First-principles data

rhombohedral RbTeO3 (R3m) / r²SCAN / calculated density 5.89 g cm⁻³ / formation energy with respect to competing phases 132 meV atom⁻¹ / cohesive energy per atom 3.59 eV/atom
tetragonal MgAl4Sb5 (I-4) / r2SCAN+rVV10 / calculated density 4.11 g cm⁻³ / formation energy with respect to competing phases 79 meV atom⁻¹ / cohesive energy per atom 3.26 eV/atom / electronic DOS g(E_F) 0.42 per eV per atom
CuVO2F2 (Cmcm) / r2SCAN+rVV10 / calculated density 4.80 g cm⁻³ / formation energy with respect to competing phases 23 meV atom⁻¹ / cohesive energy per atom 5.03 eV/atom
tetragonal KLi2Ru2P2 (I4/mmm) / r2SCAN+rVV10 / calculated density 3.63 g cm⁻³ / formation energy with respect to competing phases 109 meV atom⁻¹ / cohesive energy per atom 4.07 eV/atom / electronic DOS g(E_F) 0.45 per eV per atom
CaInSn2 (P4/mmm) / GGA-PBE / calculated density 6.02 g cm⁻³ / formation energy with respect to competing phases -1 meV atom⁻¹ / cohesive energy per atom 3.01 eV/atom / electronic DOS g(E_F) 0.52 per eV per atom
cubic CaHF (F-43m) / r²SCAN / calculated density 2.50 g cm⁻³ / formation energy with respect to competing phases 24 meV atom⁻¹ / cohesive energy per atom 4.20 eV/atom
tetragonal Ag2CdZn (P4/mmm) / r²SCAN / calculated density 9.56 g cm⁻³ / formation energy with respect to competing phases 9 meV atom⁻¹ / cohesive energy per atom 2.12 eV/atom / electronic DOS g(E_F) 0.23 per eV per atom
half-Heusler YNiBi (F-43m) / r²SCAN / calculated density 8.83 g cm⁻³ / formation energy with respect to competing phases -3 meV atom⁻¹ / cohesive energy per atom 4.44 eV/atom
rhombohedral Li2Cu3Al (R-3m) / r²SCAN / calculated density 4.56 g cm⁻³ / formation energy with respect to competing phases 16 meV atom⁻¹ / cohesive energy per atom 3.21 eV/atom / electronic DOS g(E_F) 0.31 per eV per atom
trigonal Li2AuTe2 (P-3m1) / r2SCAN+rVV10 / calculated density 6.68 g cm⁻³ / formation energy with respect to competing phases 294 meV atom⁻¹ / cohesive energy per atom 2.86 eV/atom / electronic DOS g(E_F) 0.74 per eV per atom
hexagonal Na2Zr(O2)3 (P-62m) / r²SCAN / calculated density 3.09 g cm⁻³ / formation energy with respect to competing phases 341 meV atom⁻¹ / cohesive energy per atom 4.31 eV/atom
tetragonal NpCl4 (I41/amd) / r2SCAN+rVV10 / calculated density 4.92 g cm⁻³ / formation energy with respect to competing phases -67 meV atom⁻¹ / cohesive energy per atom 4.21 eV/atom [measured: density = 4.92 g/cm³ (given as specific gravity)]
orthorhombic CaB2C6 (Amm2) / r²SCAN / calculated density 2.16 g cm⁻³ / formation energy with respect to competing phases 49 meV atom⁻¹ / cohesive energy per atom 6.88 eV/atom
TeI4F2 (I4/mmm) / rev-vdW-DF2 / calculated density 4.68 g cm⁻³ / formation energy with respect to competing phases 134 meV atom⁻¹ / electronic DOS g(E_F) 0.16 per eV per atom
cubic SnCl4 (P-43m) / r2SCAN+rVV10 / calculated density 2.93 g cm⁻³ / formation energy with respect to competing phases 6 meV atom⁻¹ / cohesive energy per atom 2.92 eV/atom
CsCd2 (P4/nmm) / r²SCAN / calculated density 4.94 g cm⁻³ / formation energy with respect to competing phases 14 meV atom⁻¹ / cohesive energy per atom 1.02 eV/atom / electronic DOS g(E_F) 0.35 per eV per atom
rhombohedral Rb13S2 (R-3) / r²SCAN / calculated density 1.57 g cm⁻³ / cohesive energy per atom 1.47 eV/atom / electronic DOS g(E_F) 0.634 per eV per atom
Hg3Ga2Te5I2 (Amm2) / r2SCAN+rVV10 / calculated density 6.55 g cm⁻³ / formation energy with respect to competing phases 25 meV atom⁻¹ / cohesive energy per atom 2.29 eV/atom
hexagonal HfBe2H2 (P6/mmm) / rev-vdW-DF2 / calculated density 8.21 g cm⁻³ / formation energy with respect to competing phases 92 meV atom⁻¹ / electronic DOS g(E_F) 0.06 per eV per atom
trigonal K2Ta2WO9 (P3m1) / r²SCAN / calculated density 6.96 g cm⁻³ / formation energy with respect to competing phases 40 meV atom⁻¹
α-Hg3S2Cl2 (I213) / r2SCAN+rVV10 / calculated density 6.85 g cm⁻³ / formation energy with respect to competing phases -62 meV atom⁻¹ / cohesive energy per atom 2.13 eV/atom [measured: density = 6.8 g/cm³ (single crystal)]
tetragonal Ce2SbON (I-4m2) / r²SCAN / calculated density 7.14 g cm⁻³ / formation energy with respect to competing phases -14 meV atom⁻¹ / cohesive energy per atom 5.85 eV/atom
rhombohedral LiBiO3 (R3c) / rev-vdW-DF2 / calculated density 7.40 g cm⁻³ / formation energy with respect to competing phases 10 meV atom⁻¹
orthorhombic HfOsSi (Pnma) / r²SCAN / calculated density 13.87 g cm⁻³ / formation energy with respect to competing phases 9 meV atom⁻¹ / cohesive energy per atom 7.28 eV/atom / electronic DOS g(E_F) 0.07 per eV per atom